Calculated properties

B2 Ba1 O6 Si1 (space group R-3) was studied in r²SCAN, where its computed least direct gap equals 5.54 eV.

Within HSE06, Er3 Ga1 Ni1 S7 (space group P6<sub>3</sub>) (remark: 4f levels left out) is found to have a computed least direct gap of 2.96 eV.

Within HSE06, B1 Cu1 S1 Se1 (space group Cc) is found to have a computed least direct gap of 2.37 eV and a computed band gap with spin-orbit coupling of 2.36 eV.

Within HSE06, Cu1 F8 Na2 Zn1 (space group Cmmm) is found to have a computed least direct gap of 0.81 eV.

Np1 Rb1 S2 (space group R-3m) was studied in HSE06, where its computed least direct gap equals 1.46 eV.

Within HSE06, Cs2 Te3 Ti1 (space group Cmcm) is found to have a computed least direct gap of 1.16 eV, a computed band gap with spin-orbit coupling of 1.11 eV and a computed least direct gap with spin-orbit coupling of 1.11 eV.

C<sub>8</sub>H<sub>17</sub>NO<sub>8</sub> (space group P-1) was studied in HSE06, where its computed least direct gap equals 6.25 eV and its computed band gap with spin-orbit coupling equals 6.14 eV.

Within HSE06, B2 Ce1 O6 Sc1 (space group R-3) is found to have a computed least direct gap of 4.68 eV.

Ca2 Pb1 Sn1 Te4 (space group I4/mmm) was studied in HSE06, where its computed least direct gap equals 0.72 eV and its computed band gap with spin-orbit coupling equals 0.00 eV.

At1 Br1 Tl2 (space group R-3m) was studied in HSE06, where its computed least direct gap equals 2.27 eV, its computed band gap with spin-orbit coupling equals 1.61 eV and its computed least direct gap with spin-orbit coupling equals 1.61 eV.

Within HSE06, Ge1 Pb4 S5 (space group I4) is found to have a computed least direct gap of 0.98 eV, a computed band gap with spin-orbit coupling of 0.57 eV and a computed least direct gap with spin-orbit coupling of 0.57 eV.

Within HSE06, Rb4HgF7 (space group C2/m) is found to have a computed least direct gap of 1.76 eV and a computed band gap with spin-orbit coupling of 1.76 eV.

Cr1 O6 Sc1 V2 (space group P1) was studied in HSE06, where its computed least direct gap equals 2.84 eV.

Ce1 O10 Th4 (space group R-3m) was studied in HSE06, where its computed least direct gap equals 3.60 eV, its computed band gap with spin-orbit coupling equals 3.39 eV and its computed least direct gap with spin-orbit coupling equals 3.45 eV.

KPF6 (space group R-3) was studied in HSE06, where its computed least direct gap equals 10.07 eV and its computed band gap with spin-orbit coupling equals 10.07 eV.

SrCu(OH)<sub>4</sub>·H<sub>2</sub>O (space group P2/c) was studied in HSE06, where its computed least direct gap equals 4.31 eV.